Calculated properties

[r2SCAN+rVV10 shifted to the HSE06 gap] Cd2CaRb2Te4 (C2/m): refractive index at 589 nm (nearly perpendicular to the ab plane) = 2.57, refractive index at 589 nm (along b) = 2.63, refractive index at 589 nm (at 6° from a) = 2.68
[r2SCAN shifted to the HSE06 gap with spin–orbit coupling] PaLiN2 (I4_1/amd): refractive index at 589 nm (across c) = 2.73, refractive index at 589 nm (along c) = 2.82
[r2SCAN shifted to the HSE06 gap] CrNaP2S6 (P2_1/c): refractive index at 589 nm (at 7° from a) = 2.24, refractive index at 589 nm (nearly perpendicular to the ab plane) = 2.61, refractive index at 589 nm (along b) = 2.71
[r2SCAN+rVV10 shifted to the HSE06 gap] Sm2PmLi3Te6 (C2/m): refractive index at 589 nm (perpendicular to the ab plane) = 3.09, refractive index at 589 nm (along b) = 3.34, refractive index at 589 nm (along a) = 3.34
[r2SCAN shifted to the HSE06 gap] SnBaF6 (R-3): refractive index at 589 nm (across c) = 1.51, refractive index at 589 nm (along c) = 1.53
[r2SCAN shifted to the HSE06 gap with spin–orbit coupling] Tl2Ca3Br8 (C2/m): refractive index at 589 nm (along b) = 1.88, refractive index at 589 nm (at 8° from c) = 1.88, refractive index at 589 nm (nearly perpendicular to the bc plane) = 1.92
[r2SCAN shifted to the HSE06 gap] BaSr3Bi4O12 (P1): refractive index at 589 nm (at 34° from a) = 4.23, refractive index at 589 nm (at 20° from b) = 4.85, refractive index at 589 nm (at 34° from c) = 4.85
[r2SCAN shifted to the HSE06 gap] In2ZnBiO6 (R3): refractive index at 589 nm (across c) = 2.26, refractive index at 589 nm (along c) = 2.01
[r2SCAN+rVV10 shifted to the HSE06 gap] AlCa3Sb3 (Pnma): refractive index at 589 nm (along a) = 4.09, refractive index at 589 nm (along b) = 4.25, refractive index at 589 nm (along c) = 4.57
[r2SCAN shifted to the HSE06 gap] IrHg2K2O6 (C2/m): refractive index at 589 nm (along b) = 2.14, refractive index at 589 nm (perpendicular to the bc plane) = 2.23, refractive index at 589 nm (along c) = 4.09
[r2SCAN shifted to the HSE06 gap] SrAl2O(BO3)2 (R32): refractive index at 589 nm (across c) = 1.55, refractive index at 589 nm (along c) = 1.51
[r2SCAN shifted to the HSE06 gap] SnSr2O2S2 (C2/m): refractive index at 589 nm (at 18° from a) = 2.12, refractive index at 589 nm (at 14° from c) = 2.25, refractive index at 589 nm (along b) = 2.33